First-principles data

Task: estimate the DFT (PBEsol) result for Zn6SSe5 in P3m1, #156.
Answer: elastic tensor component C13 39.00 GPa, elastic tensor component C33 127.9 GPa, elastic tensor component C44 24.13 GPa, Hill-averaged Poisson ratio 0.310, aggregate compressional wave velocity VP 4.500 km/s and transverse acoustic velocity vT in polycrystalline form 2.360 km/s

Q: What does PET-OMat-S (machine-learned potential) give for In4AsPSb2 in Cm, #8 (+1.2% shear strain between [010] and [100])?
A: The lowest Γ-point phonon frequency excluding acoustic modes (imaginary reported as negative) is 33.72 1/cm.

Q: What does HLE16 give for Ba2HfS4 in I4/mmm, #139?
A: The median of the energy distribution of optical transitions is 5.412 eV.

Task: estimate the r²SCAN+rVV10 result for GeSc4STe6 in P-3m1, #164 (remark: doubtful: the gap is so narrow that the bands may be inverted).
Answer: hole effective mass (harmonic mean over directions) 0.378 m₀

Q: What does DFT-LDA give for ScIn2SbTe6 in Pm, #6?
A: The hole effective mass (harmonic mean over directions) is 0.218 m₀.

Q: What does HSE06+D3(BJ) give for Ga4Al4TeSe7 in P3m1, #156 (+1% uniaxial strain along [11-20])?
A: The calculated energy band gap is 1.15 eV.

Task: estimate the GAM result for Ba2GaO3Br in P4/nmm, #129.
Answer: calculated lowest direct band-gap energy E_dir 2.204 eV

Q: What does DFT (PBEsol) give for Cu2NiSnO4 in P2/m?
A: The lowest Γ-point phonon frequency excluding acoustic modes (imaginary reported as negative) is 47.79 1/cm.

Q: What does hybrid DFT (HSE06) give for Ti5Al2 in C2/m, #12 (remark: without LO-TO splitting)?
A: The highest optical phonon frequency at Γ is 328 1/cm.

Task: estimate the EAM (force field) result for FePt4 in I4/m, #87.
Answer: bulk modulus B 283 GPa

Q: What does DFT (r2SCAN) give for Mg2Hg2ZnS5 in R3m, #160?
A: The hole effective mass (harmonic mean over directions) is 0.441 m₀.

Task: estimate the DFT (PBEsol) result for LaRhNiGa2 in I-4m2, #119 (on the lattice of SrRhNiGa2).
Answer: calculated energy band gap 0.00 eV